Computed values

Crystal, Case, Functional, Remark, out-of-plane E-field in the film (negative if depolarizing) [MV/cm]
"W/o-Hf₀.₅Zr₀.₅O₂/W stack in short circuit ((001)-oriented Pca2_1 film, (110)-oriented metal)", "8 cation planes, ordered cation sublattice, film's in-plane lattice imposed on bcc W, abrupt monodomain model, top interface with Al on all outermost cation sites and a deficit of 1/2 O per such site, P (from cubic fluorite) pointing toward the bottom interface", LDA on r2SCAN+rVV10 geometries, not checked against measurements, -2.2
"Ru/o-Hf₀.₅Zr₀.₅O₂/Ru stack in short circuit ((111)-oriented Pca2_1 film, (0001)-oriented metal)", "6 cation planes thick, ordered alloy, hcp Ru strained to fit the film, abrupt single-domain model, polarization counted from cubic fluorite, with 1/2 O removed and 1/2 F added for each outermost cation at its top interface, polarized toward the top interface", TASK on r2SCAN+rVV10 geometries, not checked against measurements, 0.8
"Mo/o-Hf₀.₅Zr₀.₅O₂/Mo stack in short circuit ((001)-oriented Pca2_1 film, (110)-oriented metal)", "bcc molybdenum constrained to the film's in-plane cell, ordered alloy 8 cationic layers thick, one domain, sharp interfaces, 1/2 surplus fluorine per outer-layer cation on the top-electrode side, polarization defined against cubic fluorite and pointing to that side", LDA on r2SCAN+rVV10 geometries, not checked against measurements, 0.5